DFT results

r2SCAN gives PbCrPaO6 (No. 149) an effective mass of holes in the a–b plane of 6.1 m₀ and a hole effective mass along the c axis of 3.7 m₀.
r2SCAN+rVV10 predicts that LiRuCl2F4 (No. 113) has an effective mass of holes in the a–b plane of 11 m₀.
r2SCAN+U+rVV10 gives CuFeI4 (No. 82) an effective mass of holes in the a–b plane of 2.7 m₀ and a hole effective mass along the c axis of 2.1 m₀.
r2SCAN gives CsEuZnO3 (No. 63) a hole eff. mass (a direction) of 1.1 m₀ and a hole effective mass along the c axis of 9.1 m₀.
r2SCAN+rVV10 gives RbNaBeCl4 (No. 11) a m_h* along b of 1.4 m₀, a hole effective mass along a direction 6° from [101] of 17 m₀ and a hole effective mass along a direction 14° from [10−1] of 50 m₀.
r2SCAN gives Fr3RbF4 (No. 65) a hole eff. mass (a direction) of 1.4 m₀, a hole effective mass along the c axis of 1.4 m₀ and a m_h* along b of 10 m₀.
r2SCAN+rVV10 predicts that Na3CeCl7 (No. 8) has a hole effective mass along a direction 11° from [101] of 2.3 m₀, a m_h* along b of 2.7 m₀ and a hole effective mass along a direction 2° from [10−1] of 25 m₀.
r2SCAN gives NaClO2 (No. 15) a hole effective mass along a direction 3° from [10−1] of 3.4 m₀, a hole effective mass along a direction 2° from [101] of 6.7 m₀ and a m_h* along b of 16 m₀.